Simulation summary

compound, space group, system, theory, remark, isotropic hyperfine parameter a(⁶⁹Ga) [MHz], ⁶⁹Ga anisotropic hyperfine parameter b (A∥ = a + 2b) [MHz]
wurtzite GaN, P63mc, "Mn on Ga's site next to a vacancy of N, charge +2, spin 3/2, about Cs symmetry, nucleus: Ga with 4 N at 1.93 to 1.95 Å, 3.24 Å from the atom with the most spin, mean of 2 alike", DD-PBE0 on HSE06 geometries, may be spin-contaminated; the isotropic part lacks core polarization, 24.4, 1.82